We ran HSE06 hybrid DFT on the point defect $\mathrm{Cu_{Rh}}$ in cubic MgScRhZn [F$\bar{4}$3m, cubic] (1 in 8) and found that its substitution energy is 1.11 eV.
We ran DFT (PBEsol) on the point defect $\mathrm{Na_{Sr}}$ in tetragonal ordered Ba$_{0.5}$Sr$_{0.125}$Ca$_{0.375}$ [P4/mmm, tetragonal] (1 in 4) and found that its substitution energy is 0.07 eV.
When As substituting for P in LaPt2SnP [Cmme] (1 in 6) is calculated with r2SCAN+D3(BJ)-ATM (remark: doubtful: it includes the strain energy of another functional's geometry), the substitution energy is 0.27 eV.
When Mg substituting for Cu in Cu3SbS4 [P-43m] (1 in 12) is calculated with r2SCAN meta-GGA, the substitution energy is -1.96 eV.